DFT results

With HSE, we obtain for SrCaIn2Al2Se8 (P422, No. 89) a density of 4.417 g/cm³, a mean distance to the nearest neighbour of 2.549 Å, a lattice constant a of 7.726 Å, a lattice constant c of 6.570 Å and a mean distance from Se to its 2 nearest neighbours of 2.503 Å.